DFT results

| Formula | Case | Theory | Remark | Result |
|---|---|---|---|---|
| reaction Ir(acac)* → Ir(CH3C(O)CHC(CH2)O)* + H* on Ir(100) | acac: acetylacetonate | r²SCAN+rVV10//rev-vdW-DF2 | the same calculation in rev-vdW-DF2 missed its lab check | activation barrier from the adsorbed reactant 0.57 eV |
| dissociation step *Hf(HI)NI → *HfNI + *HI on the (100) facet of HfN terminated by both Hf and N | - | RPBE//rev-vdW-DF2 | a lower path, on which other bonds change too, may exist; freeing the products takes more than this barrier; the saddle is mainly another motion than the bond's breaking; a reactant or product has no intact minimum | activation barrier from the adsorbed reactant 0.28 eV |
| SiF2CH3* dissociating to CH3* + SiF2* on Mo/Si-terminated tetragonal MoSi2 (110) | - | RPBE//rev-vdW-DF2 | - | activation barrier from the adsorbed reactant 1.05 eV |
| elementary step NH3(ads) → NH2(ads) + H(ads) on Mo(110) at a toluene precoverage of 1.1 nm⁻² | slab area 1.75 × 10⁻¹⁴ cm² per cell | optB88-vdW//rev-vdW-DF2 | the same calculation in rev-vdW-DF2 missed its lab check on clean surfaces' barriers | activation barrier from the adsorbed reactant 0.73 eV; reverse activation barrier from the separately adsorbed products 1.66 eV |
| HCOOH* → HCOO* + H* on Rh(100) | - | rev-vdW-DF2 | this method missed its lab check | activation barrier from the adsorbed reactant 0.40 eV; energy of the transition state relative to the gas-phase reactant -0.39 eV |
| the reaction Si2Cl6* → SiCl2SiCl3* + Cl* on Si-terminated IrSi(011) (axes b < a < c) precovered with 3.8 PF3 per nm² | 1.57 nm² cell | rev-vdW-DF2 | this method missed its lab check on clean surfaces' barriers; the saddle has no imaginary mode on a rigid slab; the saddle is mainly another motion than the bond's breaking | activation barrier from the adsorbed reactant 1.38 eV; energy of the transition state relative to the gas-phase reactant 0.87 eV; energy of the transition state less that on the clean surface, both relative to the gas 0.75 eV |
| surface reaction BOC(CH3)(CHC(CH3)(O))(ads) → acac(ads) + B(ads) on Pt(111) | acac: acetylacetonate | RPBE//rev-vdW-DF2 | - | activation barrier from the adsorbed reactant 1.51 eV |
| transfer of one H atom from adsorbed cyclo[CH2CH2CHCHCH] to the Al-terminated (100) face of NiAl to leave adsorbed CpH | - | optB88-vdW//rev-vdW-DF2 | the same calculation in rev-vdW-DF2 missed its lab check; the barrier may be too low, as DFT didn't follow the whole path | activation barrier from the adsorbed reactant 0.84 eV |
| reaction Al(CH3CH(CH2)CH3)(Cp)* → Al(CH3CH(CH2)CH3)* + (Cp)* on Al/Cu-terminated θ-CuAl2(101) | - | RPBE//rev-vdW-DF2 | - | activation barrier from the adsorbed reactant 0.16 eV |
| reaction Co(iPr-dad)2* → Co(CH3CH(CH3)NCHCNCH(CH3)CH3)(iPr-dad)* + H* on Co/Si-terminated CoSi(100) precovered with 20.5 Co per nm² | 1.56 nm² cell, iPr-dad: 1,4-diisopropyl-1,4-diazabutadiene | optB88-vdW//rev-vdW-DF2 | the same calculation in rev-vdW-DF2 missed its lab check on clean surfaces' barriers; the surface itself rearranges; DFT didn't follow the whole path | activation barrier from the adsorbed reactant 0.60 eV; energy of the transition state relative to the gas-phase reactant -3.90 eV |
| SiH2N(CH3)2–H bond-breaking step SiH3N(CH3)2* → SiH2N(CH3)2* + H* on Si-terminated CoSi2(111) with 0.7 iPr-dad nm⁻² preadsorbed | 1.49 nm² cell, iPr-dad: 1,4-diisopropyl-1,4-diazabutadiene | rev-vdW-DF2 | this method missed its lab check on clean surfaces' barriers; it may split as it lands; the saddle is mainly another motion than the bond's breaking | activation barrier from the adsorbed reactant 0.53 eV |
| WI2* → WI* + I* on W(110) | - | r²SCAN+rVV10//rev-vdW-DF2 | the same calculation in rev-vdW-DF2 missed its lab check; a bond is so stretched that an adsorbate may be little more than its pieces; the barrier may be too low, as DFT didn't follow the whole path; the top lies below the separated reactants or products | activation barrier from the adsorbed reactant 0.19 eV |